Computed values

We ran r²SCAN+rVV10 on C16H12ClNOS [P-1, #2] and found that its field gradient Vzz (Cl) is 34.3 ×10²¹ V/m², its field gradient's asymmetry (Cl) is 0.14, its quadrupole coupling size (Cl) is 67.7 MHz and its highest NQR line (Cl) is 33.9 MHz.
When Zr6CON [P42nm, #102] is calculated with r²SCAN, the field gradient Vzz (N) is -0.23 ×10²¹ V/m², the field gradient's asymmetry (N) is 0.17, the quadrupole coupling size (N) is 0.113 MHz and the highest NQR line (N) is 0.089 MHz.
When Hf2Mn2In [Cmmm, #65] is calculated with r²SCAN, the field gradient Vzz (Hf) is -9.85 ×10²¹ V/m², the field gradient's asymmetry (Hf) is 0.34, the quadrupole coupling size (Hf) is 803 MHz, the highest NQR line (Hf) is 170 MHz, the field gradient Vzz (Mn) is -4.59 ×10²¹ V/m² and the field gradient's asymmetry (Mn) is 0.87.
We ran r²SCAN on Mg2In8Sn [C2/m, #12] and found that its field gradient Vzz (Mg) is 0.24 ×10²¹ V/m², its field gradient's asymmetry (Mg) is 0.73, its quadrupole coupling size (Mg) is 1.14 MHz, its highest NQR line (Mg) is 0.315 MHz, its field gradient Vzz (Sn) is 4.68 ×10²¹ V/m² and its field gradient's asymmetry (Sn) is 0.34.
We ran r²SCAN on CaPtAu [Imma] and found that its field gradient Vzz (Ca) is 0.34 ×10²¹ V/m², its field gradient's asymmetry (Ca) is 0.58, its quadrupole coupling size (Ca) is 0.331 MHz and its highest NQR line (Ca) is 0.069 MHz.
We ran r²SCAN on BaPbCd2F8 [I-4m2, #119] and found that its field gradient Vzz (Ba) is 4.64 ×10²¹ V/m², its field gradient's asymmetry (Ba) is 0.00, its quadrupole coupling size (Ba) is 26.5 MHz, its highest NQR line (Ba) is 13.2 MHz, its field gradient Vzz (Pb) is 4.23 ×10²¹ V/m² and its field gradient's asymmetry (Pb) is 0.00.
We ran r²SCAN on Sr2ZrRh4Sb3 [P-4m2, #115] and found that its field gradient Vzz (Sr) is 1.76 ×10²¹ V/m², its field gradient's asymmetry (Sr) is 0.57, its quadrupole coupling size (Sr) is 13.0 MHz, its highest NQR line (Sr) is 2.11 MHz, its field gradient Vzz (Zr) is 6.99 ×10²¹ V/m² and its field gradient's asymmetry (Zr) is 0.00.
We ran r²SCAN+rVV10 on KLiSn2Cl6 [P1, #1] and found that its field gradient Vzz (K) is -1.81 ×10²¹ V/m², its field gradient's asymmetry (K) is 0.37, its quadrupole coupling size (K) is 2.64 MHz, its highest NQR line (K) is 1.35 MHz, its field gradient Vzz (Li) is 0.076 ×10²¹ V/m² and its field gradient's asymmetry (Li) is 0.32.
When Sc2Zr3Ni2 [C2/m, #12] is calculated with r²SCAN, the field gradient Vzz (Sc) is -1.00 ×10²¹ V/m², the field gradient's asymmetry (Sc) is 0.53, the quadrupole coupling size (Sc) is 5.31 MHz, the highest NQR line (Sc) is 1.11 MHz, the field gradient Vzz (Ni) is 6.18 ×10²¹ V/m² and the field gradient's asymmetry (Ni) is 0.44.
When Fe2AsP [Pmc21, #26] is calculated with r²SCAN, the field gradient Vzz (As) is -8.94 ×10²¹ V/m², the field gradient's asymmetry (As) is 0.16, the quadrupole coupling size (As) is 67.2 MHz, the highest NQR line (As) is 33.7 MHz, the field gradient Vzz (P) is -4.25 ×10²¹ V/m² and the field gradient's asymmetry (P) is 0.44.
We ran r²SCAN on GaZrSbO6 [P42nm] and found that its field gradient Vzz (Ga) is 1.63 ×10²¹ V/m², its field gradient's asymmetry (Ga) is 0.95, its quadrupole coupling size (Ga) is 6.73 MHz, its highest NQR line (Ga) is 3.84 MHz, its field gradient Vzz (Zr) is 7.82 ×10²¹ V/m² and its field gradient's asymmetry (Zr) is 0.30.
We ran r²SCAN on Zr3RhGa5 [P-62m, #189] and found that its field gradient Vzz (Zr) is -4.06 ×10²¹ V/m², its field gradient's asymmetry (Zr) is 0.82, its quadrupole coupling size (Zr) is 17.3 MHz, its highest NQR line (Zr) is 4.71 MHz, its field gradient Vzz (Rh) is 0.65 ×10²¹ V/m² and its field gradient's asymmetry (Rh) is 0.00.
We ran r²SCAN+U on NaPuMoO4(SO4) [I-4] and found that its field gradient Vzz (Na) is 0.29 ×10²¹ V/m², its field gradient's asymmetry (Na) is 0.25, its quadrupole coupling size (Na) is 0.740 MHz, its highest NQR line (Na) is 0.374 MHz, its field gradient Vzz (Mo) is 5.55 ×10²¹ V/m² and its field gradient's asymmetry (Mo) is 0.16.
We ran r²SCAN on Ag6Zn2Ga3 [R-3m, #166] and found that its field gradient Vzz (Zn) is -2.93 ×10²¹ V/m², its field gradient's asymmetry (Zn) is 0.00, its quadrupole coupling size (Zn) is 8.63 MHz and its highest NQR line (Zn) is 2.59 MHz.
When ThP2S6 [P42/m, #84] is calculated with r²SCAN+rVV10, the field gradient Vzz (Th) is 14.7 ×10²¹ V/m², the field gradient's asymmetry (Th) is 0.00, the quadrupole coupling size (Th) is 1104 MHz, the highest NQR line (Th) is 331 MHz, the field gradient Vzz (P) is 1.53 ×10²¹ V/m² and the field gradient's asymmetry (P) is 0.09.
When Sc3Sb2Se [Immm, #71] is calculated with r²SCAN, the field gradient Vzz (Sb) is -0.35 ×10²¹ V/m², the field gradient's asymmetry (Sb) is 0.57, the quadrupole coupling size (Sb) is 4.63 MHz, the highest NQR line (Sb) is 1.32 MHz, the field gradient Vzz (Se) is -1.81 ×10²¹ V/m² and the field gradient's asymmetry (Se) is 0.12.